Simulation summary

Crystal & Symmetry & Case & Theory & Remark & Result \\
\hline
HfSiO4 & I41/amd & La on Hf's site next to P on Si's site, charge 0, C2v symmetry, local vibrational mode: the only one & PBEsol at r2SCAN's lattice & its lab check passed, but had no case like this; may lie within the host's longitudinal optical band & harmonic wavenumber 1117 cm-1 \\
amorphous Ta$_{2}$O$_{5}$ with a surface OH density of 4.7 nm⁻² & - & reaction O-H* + O-Hf(C5H5)(NMe2)2* → (O)2Hf(C5H5)(NMe2)* + HNMe2 (later ligand exchange; following O-H* + HfCp(NMe2)3 → O-Hf(C5H5)(NMe2)2* + HNMe2; the grafted Hf is bonded to one O of the surface), simulation box cross-sectional area: 1.27 nm2 & r2SCAN+rVV10 & one patch of a glass that a learned potential made; the starting surface has a lower form & zero-point correction to the activation barrier -0.07 eV; zero-point correction to the reaction energy (to the separated products) 0.01 eV \\
α-Al$_{2}$O$_{3}$ & - & Be at the Al position (BeAl), charge +1, spin 1, about C1 symmetry, nucleus: Al with 6 O at 1.84 to 2.02 Å, 1.98 Å from the atom with the most spin & DD-PBE0 on HSE06 geometries & - & quadrupole coupling eQVzz/h of ²⁷Al 5.25 MHz; net spin on the atom (in its Voronoi cell) -0.011 electrons \\
ordered In$_{0.25}$Al$_{0.75}$P & P-43m, No. 215 & Si at the P position (SiP), ordered phase of the alloy & r2SCAN with HSE06 band edges & such peaks were too low in GaN; this method missed its lab check on levels & emission peak if radiative (electron capture at charge 0) 1.38 eV \\
C2H6 adsorbed on bare β-Si3N4(0001) & - & coverage 0.67 per nm², intact & r2SCAN+rVV10 & the surface is metastable, as it has a lower form; at best metastable, as a reacted form is lower in r2SCAN+rVV10 & shortest bond from adsorbate H to surface Si 1.89 Å; largest change in C-H bond length on adsorption 0.041 Å; largest change in C-C bond length on adsorption -0.008 Å \\
wurtzite GaN with Li on 4.17% of the cation sites and Nb on 4.17% of the cation sites & - & stress-free, one quasi-random Ga44Li2Nb2N48 cell & HSE06 on r2SCAN+rVV10 geometries & this method missed its lab check & computed band gap (counting any defect levels) 3.04 eV \\
a-InGaZnO$_{4}$ at a low density of 4.75 g/cm³ & - & O atom (bonded to 1 In and 2 Zn; 3.54 Å from the defect) at an O vacancy with one H 3.0 Å away (charge -1; as H on metal; the missing O was bonded to 2 In and 1 Zn; the metals nearest to the vacant site are In at 1.4 Å, In at 2.4 Å, Zn at 2.6 Å, Ga at 3.1 Å and In at 3.7 Å) & HSE06 on r2SCAN geometries & such values missed their lab check; a learned potential made the glass; metals trap two of the electrons, and in HSE06 such forms are almost never as stable as charge +1 & quadrupole coupling C_Q of ¹⁷O -4.75 MHz \\
the reaction MoO2I2* → MoOI2* + O* on Mo(110) precovered with 14.3 Zn per nm² & - & 1.12 nm² cell & harmonic transition-state theory on optB88-vdW//rev-vdW-DF2 & the same calculation in rev-vdW-DF2 missed its lab check on clean surfaces' barriers; DFT didn't follow the whole path; may be too fast, as any rise to the separated fragments isn't counted & log10 of the reaction probability per collision from the gas (300 °C) -0.9 \\
monoclinic HfO$_{2}$(-111) bearing 2.3 terminal OH and 2.3 bridging OH per nm² (hydroxylated) & - & reaction O-H* + NbCl5 → O-NbCl4* + HCl (first ligand exchange), simulation box cross-sectional area: 1.31 nm2 & HSE06-D3(BJ)//r2SCAN+rVV10 & a surface atom is also pulled from its site; other bonds change too & computed gap of the thin slab with its surface states (after the step, with any gaseous product gone) 4.05 eV; highest occupied level of the slab (after the step, with any gaseous product gone, relative to vacuum) -8.07 eV; lowest unoccupied level of the slab (after the step, with any gaseous product gone, relative to vacuum) -4.02 eV \\
a-GaZnO (Ga:Zn = 1:5) & - & Zn atom (bonded to 5 O; to 4 O without the defect; 2.31 Å from the defect) at interstitial H (charge -1; as a hydroxyl; nearest metals Zn at 2.3 Å, Zn at 2.3 Å, Ga at 2.4 Å, Zn at 2.4 Å and Zn at 2.6 Å) & r²SCAN & such values missed their lab check; a learned potential made the glass; it may ionize in a larger cell; metals trap two of the electrons, and in HSE06 such forms are almost never as stable as charge +1 & quadrupole coupling C_Q of ⁶⁷Zn -20.2 MHz; field-gradient asymmetry η 0.75 \\
AlN & - & Ir at the Al position (IrAl), charge state -1, 3 unpaired electrons & PBEsol & - & distance from Ir to N (the nearest N) 2.07 Å; stretching force constant between Ir and N (the nearest N) 7.8 eV/Å²; distance from Ir to N (the 2nd to 4th nearest N) 2.13 Å; stretching force constant between Ir and N (the 2nd to 4th nearest N) 6.4 eV/Å² \\
amorphous In-Ga-Zn oxide (In:Ga:Zn = 2:1:3) & - & O atom (of a hydroxyl; neighbours Zn at 2.07 Å (which has 5 O), In at 2.23 Å (6 O), In at 2.30 Å (6 O); H at 0.986 Å; 0.99 Å from the defect) at interstitial H (charge +1; as a hydroxyl; nearest metals In at 2.3 Å, Zn at 2.5 Å, In at 2.6 Å, Zn at 3.0 Å and In at 3.1 Å) & LAK with a full core hole on r2SCAN geometries & such values missed their lab check; a learned potential made the glass & shift of the onset of the O K-edge absorption (relative to the same atom without the defect) 2.07 eV; shift of the centroid of the O K-edge absorption (relative to the same atom without the defect) 1.14 eV \\